Simulation summary

Ru (space group #194), ordered alloy with Mo substituting for 1 of 16 Ru atoms, neutral Ru<sub>15</sub>Mo supercell, space group P-6m2, uniaxial tension along [0001], all other stress components relaxed by DFT (r2SCAN) → stored elastic energy at 1% elongation 2.4 meV atom⁻¹, stored elastic energy at 2.5% elongation 14.7 meV atom⁻¹, stored elastic energy at 5% elongation 56.1 meV atom⁻¹, stored elastic energy at 7.5% elongation 119.6 meV atom⁻¹, stored elastic energy at 8.8% elongation 158.3 meV atom⁻¹, stored elastic energy at 10% elongation 200.8 meV atom⁻¹